DFT results

hexagonal barium silver gold arsenide Ba2AgAuAs2 [P-6m2, #187], (11-20) facet, film thickness 4.5 Å by HSE → conduction band minimum below the vacuum level 2.3 eV
rhombohedral BiSbSeTe2 [R-3m, #166], 2D form, thickness of 3 layers by r2SCAN+D3(BJ) (remark: doubtful) → conduction band minimum below the vacuum level 4.4 eV
rhombohedral Li2SeI6 [R-3, #148], 2D form, thickness of 2 layers by MS0 → conduction band minimum below the vacuum level 4.4 eV
orthorhombic gadolinium chromite, (001) facet, film thickness 10.5 Å by HISS (remark: not the ground state) → conduction band minimum below the vacuum level 2.2 eV
tetragonal barium copper arsenide BaCuAs [I41md, #109], (110) facet, film thickness 9.4 Å by HISS → conduction band minimum below the vacuum level 2.5 eV
tetragonal zirconium lead oxide ZrPbO4 [I41/a, #88], (110) facet, film thickness 5.5 Å by HSE → conduction band minimum below the vacuum level 4.8 eV
FrAuSe [Cmcm], (100) surface, 10.9 Å film by sX-LDA → conduction band minimum below the vacuum level 2.7 eV
Pd2Te2SeS [P21], (100) surface, 6.1 Å film by GGA-PBEsol → conduction band minimum below the vacuum level 4.5 eV
CdZn4S3Se2 [I-4m2], (100) surface, 7.8 Å film by HSE → conduction band minimum below the vacuum level 3.5 eV
LuScO3 [P63/mmc], (11-20) surface, 3.5 Å film by r²SCAN → conduction band minimum below the vacuum level 2.0 eV
rhombohedral yttrium indium selenide YInSe3 [R3m, #160], 2D form, 1L nanosheet by rVV10 (remark: doubtful) → conduction band minimum below the vacuum level 4.8 eV
rhombohedral cesium lutetium telluride CsLuTe2 [R-3m, #166], (11-20) facet, film thickness 4.4 Å by HSE → conduction band minimum below the vacuum level 2.2 eV
tetragonal yttrium scandium indium nitride YScIn2N4 [P4mm, #99], (110) facet, film thickness 4.7 Å by r²SCAN → conduction band minimum below the vacuum level 3.0 eV
tetragonal Pb3Sn2S4Se [I4mm, #107], (100) facet, film thickness 4.2 Å by GGA-PBEsol → conduction band minimum below the vacuum level 3.3 eV
MgLaCuP2 [P3m1], (11-20) surface, 4.1 Å film by r²SCAN → conduction band minimum below the vacuum level 2.3 eV
NaH [Fm-3m], (001) surface, 11.9 Å film by DFT-LDA → conduction band minimum below the vacuum level 1.1 eV